Al₂O₃/cation-terminated In₀.₅Ga₀.₅As(001), mean line of the regular In atoms inside the In0.5Ga0.5As in a stack by PBEsol ΔSCF on HSE06 geometries (remark: one small model of the interface; the alloy is an ordered stand-in) => In 3d core-electron binding energy shift (ΔCEBE) from gas-phase InCl₃ (vacuum-level reference) to the solid (In₀.₅Ga₀.₅As VBM reference) -8.98 eV
In-terminated InAs(001) capped with Al₂O₃, mean line of the regular In atoms inside the InAs in a stack by PBEsol ΔSCF on HSE06 geometries (remark: one small model of the interface) => In 3d core-electron binding energy shift (ΔCEBE) from gas-phase InCl₃ (vacuum-level reference) to the solid (InAs VBM reference) -9.03 eV